Simulation summary

- SrMgAg(001) (Pnma), 8.8 Å thin film: r2SCAN+D4 (remark: doubtful: it includes the strain energy of another functional's geometry) specific surface energy 0.69 J/m²
- PdPt2CoNi (P4mm): EAM (force field) cell volume per atom 13.2 Å3/atom
- ordered In0.3Ga0.1Al0.6As0.6Sb0.4 (C2): DFT (r2SCAN) ΔH_f -0.37 eV atom⁻¹
- ordered In0.75Al0.25P0.75Sb0.25 (Cm): hybrid DFT (HSE06) calculated largest eigenvalue gap in the neighborhood of the Fermi level 1.073 eV, calculated HOMO-LUMO gap 1.073 eV